First-principles data

r²SCAN+D4 predicts that a (110)-oriented surface of InLi [Pm-3m] (slab thickness = 18.9 Å) has a work function of 3.6 eV.

r²SCAN predicts that a (110)-oriented surface of Li2SiO3 (lithium metasilicate) [Cmc21] (slab thickness = 14.0 Å) has an ionization energy of 6.0 eV.

HSE gives the (11-20) surface of CdHgTe2 [R3m] (4.7 Å film) a theoretical energy band gap of 2.3 eV.

PET-OMat-S (machine-learned potential) predicts that C substituting for N (next to 4 Ta and 2 W) in TaWN2 [Pmm2] (1 in 16) has a substitutional energy of 0.4 eV.

MACE-MPA-0 (machine-learned potential) predicts that neutral H(i) in C6GeSi5 [P3m1] (48-atom supercell, elemental reference states) has an energy of formation of 1.8 eV.

GGA-PBE gives B27 titanium monosilicide a volume per atom of 15 Å3/atom.

WC predicts that LaS (lanthanum monosulfide) [Immm] has a density of electronic states g(E) within roughly 0.4 eV on either side of the Fermi level of 0.529 states/eV per atom.

DFT-LDA predicts that the (11-20) surface of CdHgSe2 [P3m1] (8.8 Å film) has an ionization energy of 5.9 eV.